Simulation summary

crystal; system; functional; remark; energy of segregation from the centre of the film (negative if favourable) [eV per Mg]
freestanding (-111)-oriented monoclinic ZrO2 (P21/c) thin film with a thickness of 6 cation layers; clean film with 1 Mg on the Zr sublattice and 1 O vacancy per cell (A = 44 Å²), Mg in the cation layer nearest the vacuum; LDA on r2SCAN+rVV10 geometries; the same calculation in r2SCAN+rVV10 missed its lab check; -1.729